Simulation summary

## K3Sc2MoO6 (C2/m, no. 12)
r2SCAN+U shifted to the HSE06 gap results
refractive index at 589 nm normal to the ab plane: 1.96
n_a(589 nm): 2.08
index of refraction along b at a wavelength of 589 nm: 2.08